orthorhombic Sb2S3(101)/tetragonal PbTiO3(100) was studied in r²SCAN+rVV10 with HSE06 band edges, where its valence band lineup (Sb2S3 measured from PbTiO3) equals 1.01 eV and its conduction band lineup (Sb2S3 measured from PbTiO3) equals -0.0580 eV.
Within r²SCAN+rVV10, the rhombohedral Al2O3(01-12)/hexagonal BeO(10-10) interface is found to have an interface separation energy of 1.18 J/m², a shortest interfacial contact distance of 1.62 Å and an interface dipole barrier of 0.00477 eV.
Mg2SeTe (space group R3m) was studied in r²SCAN+rVV10, where its net magnetic moment μ equals 0.0 μB/atom.
Cmcm TiSi2(001) on I4/mcm Zr2Si(101) was studied in r²SCAN+rVV10, where its interface separation energy equals 2.99 J/m², its shortest interfacial contact distance equals 2.41 Å and its work function difference (TiSi2 minus Zr2Si) equals 1.20 eV.